Computed values

When Li2SrCrO4 (I-42m) is calculated with DFT-r2SCAN, the bulk modulus is 90 GPa.
When MoW2Ge (Ama2) is calculated with mBEEF (remark: doubtful: it includes the strain energy of another functional's geometry), the formation energy is 0.0 eV per atom.
We ran DFT-PBEsol on Y3Ni2Ag3 (P-62m) (-1% (0001) biaxial strain) and found that its calculated band gap is 0.0 eV.
We ran DFT-PBEsol on KNaSe (P4/nmm) and found that its calculated band gap is 2.0 eV.
When Fe2Ru9Cu (P4/mmm) (-1.5% (001) biaxial strain) is calculated with MACE-MPA-0 (machine-learned potential), the energy relative to the unstrained cell is 7.529 meV/atom and the mean in-plane stress, positive in tension is -6.246 GPa.
When LaCu2BiO2Se2 (Cmm2) is calculated with SevenNet-0 (machine-learned potential), the bulk modulus is 72 GPa.
We ran DFT-HSE06 on cadmium zirconate (R-3) and found that its calculated smallest direct gap is 4.962 eV.
When Co2Cu7Sn3 (P3m1) is calculated with DFT-PBEsol, the density of states within about 0.4 eV of the Fermi level is 0.544 states/eV per atom, the spin polarisation near the Fermi level is -22.59 % and the largest spin moment on one atom is 0.629 μB.
When W2HfS2Se2Te2 (P3m1) is calculated with r2SCAN+D3(BJ), the density of states within about 0.2 eV of the Fermi level is 0.362 states/eV per atom.
We ran DFT (LDA) on pyrite platinum pernitride (-1% (111) biaxial strain) and found that its volume is 9 Å³ per atom.
When GaSb (F-43m) (on the lattice of InSb) is calculated with DFT-r2SCAN (remark: doubtful), the calculated band gap is 0.0 eV. Experimentally, unstrained GaSb (sphalerite, F-43m) has a band gap of 0.72 eV.
When Zn3BeN2O (P4/mmm) is calculated with DFT-HSE06, the lowest optical phonon at the zone centre (negative if imaginary) is 97.15 cm⁻¹.